Computed values

MgBeHg2Te4 (I-42m, no. 121)
functional: r2SCAN
ΔEf: -0.46 eV atom⁻¹